wurtzite gallium nitride (space group P63mc), ruthenium dopant on a gallium site (RuGa), charge 0, spin 1/2, about Cs symmetry, nucleus: Ga with 4 N at 1.95 to 1.96 Å, 3.24 Å from the atom with the most spin, mean of 2 alike
functional: DD-PBE0 on HSE06 geometries
⁶⁹Ga nuclear quadrupole coupling eQV_zz/h: 4.51 MHz
Voronoi spin population of the atom: 0.005 electrons

beta-Ga2O3 (space group C2/m), Sn on Ga's site next to a vacancy of Ga, charge 0, spin 1, on the Ga site with 4 O at a mean 1.84 Å and the Ga site with 4 O at a mean 1.84 Å, about C2h symmetry, nucleus: Ga with 6 O at 1.92 to 2.08 Å, 1.98 Å from the atom with the most spin, mean of 4 alike
functional: r2SCAN on HSE06 geometries
⁶⁹Ga nuclear quadrupole coupling eQV_zz/h: 11.7 MHz
Voronoi spin population of the atom: -0.007 electrons